First-principles data

SrH2S2, two-dimensional crystal, two monolayers stacked with a 180° twist, hydrogen above sulfur by r2SCAN+D3(BJ) → electron affinity (EA) 1.26 eV